wurtzite CdSe (space group #186), +1.5% uniaxial strain along [0001] by GGA-PBEsol → mean ε_trans -0.471 %
NbWS4 (space group P-6m2), +2% uniaxial strain along [11-20] by PBE+D3(BJ) → mean ε_trans -0.367 %
α-quartz SiO2, -2% uniaxial strain along [0001] by GGA-PBEsol → mean ε_trans 0.286 %
Si2CGe (space group #156), +2.4% uniaxial strain along [11-20] by GGA-PBEsol → mean ε_trans -0.712 %
Sc3Al2N5 (space group R-3m), +1.5% uniaxial strain along [11-20] by GGA-PBE → mean ε_trans -0.308 %
FeCoNi (space group P3m1), -2% uniaxial strain along [0001] by GGA-PBEsol → mean ε_trans 0.534 %
delta-Al3Ni2 (space group P-3m1), -0.8% uniaxial strain along [0001] by GGA-PBE → mean ε_trans 0.141 %
ordered Sn0.125Si0.875 (space group #156), +3.6% uniaxial strain along [0001] by r²SCAN → mean ε_trans -0.485 %
CoAg (space group #187), -1% uniaxial strain along [11-20] by GGA-PBE → mean ε_trans 0.321 %
HfNbCr2Mo4 (space group #123), +1% uniaxial strain along [001] by r²SCAN → mean ε_trans -0.279 %
Ba3SrNb2O9 (space group #194), -1.5% uniaxial strain along [1-100] by GGA-PBEsol → mean ε_trans 0.479 %
δ-MoN (space group #186), -1.5% uniaxial strain along [0001] by GGA-PBEsol → mean ε_trans 0.479 %
ZrTiS3Se (space group #156), -1% uniaxial strain along [11-20] by r²SCAN+D3(BJ) → mean ε_trans 0.193 %
wurtzite MgO (space group P63mc), +0.8% uniaxial strain along [0001] by GGA-PBEsol → mean ε_trans -0.261 %
Ga4Al4P7As (space group #156), -0.5% uniaxial strain along [0001] by GGA-PBEsol → mean ε_trans 0.097 %
GeSb2SeTe3 (space group R3m), -0.75% uniaxial strain along [11-20] by rev-vdW-DF2 → mean ε_trans 0.255 %
ordered AlP0.6As0.4 (space group #160), +1% uniaxial strain along [0001] by GGA-PBE → mean ε_trans -0.196 %
Mo2As2O (space group #166), -1.5% uniaxial strain along [0001] by r²SCAN → mean ε_trans 0.081 %
PbSiGe2 (space group #156), -1.6% uniaxial strain along [1-100] by GGA-PBEsol → mean ε_trans 0.413 %
NbP (space group #109), +0.8% uniaxial strain along [110] by r²SCAN → mean ε_trans -0.166 %
Pd3P2S8 (space group #164), -1.5% uniaxial strain along [1-100] by PBE+D3(BJ) → mean ε_trans 0.441 %
PbSi5Ge6 (space group #156), -2% uniaxial strain along [0001] by GGA-PBE → mean ε_trans 0.453 %
SrLaGaO4 (space group #107), +2% uniaxial strain along [110] by GGA-PBEsol → mean ε_trans -0.519 %
LiMnAsO4 (space group I-4), +0.8% uniaxial strain along [001] by GGA-PBE → mean ε_trans -0.351 %
Pb3S2Se (space group #164), +1.5% uniaxial strain along [0001] by GGA-PBEsol → mean ε_trans -0.515 %
Ga6AlAs7 (space group #160), +1.5% uniaxial strain along [1-100] by GGA-PBEsol → mean ε_trans -0.341 %
InGaAlSb3 (space group #156), -2% uniaxial strain along [1-100] by GGA-PBEsol → mean ε_trans 0.569 %
15R-SiC (space group #160), +0.5% uniaxial strain along [0001] by GGA-PBEsol → mean ε_trans -0.047 %
W3MoS6Se2 (space group #156), -1.5% uniaxial strain along [11-20] by PBE+D3(BJ) → mean ε_trans 0.251 %
ScSi2TaO8 (space group I-4m2), -2% uniaxial strain along [001] by GGA-PBE → mean ε_trans 0.622 %
V2Nb3Ta2C7 (space group #160), -2% uniaxial strain along [0001] by r²SCAN → mean ε_trans 0.557 %
AuIn2 (space group R3m), +1.5% uniaxial strain along [0001] by GGA-PBE → mean ε_trans -0.954 %